Calculations on BaCeGe2 (space group Cmcm, no. 63) with PET-OMat-S (machine-learned potential) yield a shear modulus (Hill average) of 24.63 GPa, a Young's modulus (Hill average) of 60.91 GPa, a Poisson's ratio (Hill average) of 0.236, a longitudinal speed of sound in a polycrystal of 3.468 km/s, a transverse speed of sound in a polycrystal of 2.038 km/s and an elastic Debye temperature of 217.4 K.

Calculations on Pt3Se4 (space group C2/m, no. 12) with MACE-MPA-0 (machine-learned potential) yield a lowest optical phonon at the zone centre (negative if imaginary) of 20.61 cm⁻¹.

Calculations on C8H6N2O2Te4 (space group P-1, no. 2) (at 8 GPa) with r2SCAN yield a density of states within about 0.4 eV of the Fermi level of 0.044 states/eV per atom.

Calculations on PdGeSe4 (space group P2/m, no. 10) (+1% biaxial strain in the (100) plane) with r2SCAN+D3(BJ) yield a volume of 22.5 Å³ per atom.

With WC, we obtain for CaRhFeAsP (space group Imm2, no. 44) a density of states within about 0.2 eV of the Fermi level of 0.459 states/eV per atom.

Calculations on Bi2O2Se (bismuth oxyselenide) (space group I4/mmm, no. 139) with PBEsol+D3(BJ) yield a calculated smallest direct gap of 1.390 eV.

Calculations on CuFePb (space group P4/nmm, no. 129) with r2SCAN yield a bulk modulus of 84 GPa.

Calculations on Ca6SnSiO2 (space group P4/mmm) (+2.4% biaxial strain in the (110) plane, other dimensions held) with r2SCANh yield a calculated smallest direct gap of 0.480 eV.

With r2SCAN+D3(BJ), we obtain for C6HBr2N3O6 (space group C2, no. 5) (at 3 GPa) (remark: without LO-TO splitting) a highest zone-center phonon of 3255 cm⁻¹.

Calculations on MgZnTiO4 (space group Cm, no. 8) with MACE-MPA-0+D3(BJ) (machine-learned potential) yield a formation energy of -2.58 eV per atom.

With HSE06, we obtain for wurtzite-derived Zn2PN3 a calculated smallest direct gap of 5.007 eV.

Calculations on Au8Ag3 (space group C2/m, no. 12) (-1.5% biaxial strain in the (001) plane) with PBEsol yield a calculated band gap of 0.00 eV.

Calculations on NbNi (space group Pmma, no. 51) (+1.2% uniaxial strain along [001]) with r2SCAN yield a density of states within about 0.2 eV of the Fermi level of 1.045 states/eV per atom, a mean Fermi velocity of 3.073 10⁵ m/s, an energy relative to the unstrained cell of 0.875 meV/atom and a uniaxial stress, positive in tension of 2.109 GPa.

With MACE-MPA-0 (machine-learned potential), we obtain for ZnHf4In5 (space group P4/mmm) (remark: doubtful: the cell is unstable against strain in DFT) an elastic constant C11 of 150.3 GPa, an elastic constant C12 of 53.89 GPa, an elastic constant C13 of 71.64 GPa, an elastic constant C33 of 112.1 GPa and an elastic constant C44 of -97.93 GPa.

With r2SCAN+SOC, we obtain for Fr3HCl2 (space group P-3m1) a calculated smallest direct gap of 3.408 eV.

With TM, we obtain for FePt5 (space group P4/mmm, no. 123) a formation energy of -0.10 eV per atom.